Calculations on La4SbSeS2 (Pmmm) with PET-MAD-S 1.6 (machine-learned potential) yield an energy of mixing from La4SbSe3 and La4SbS3 in the Pmmm structure of 23.21 meV/atom.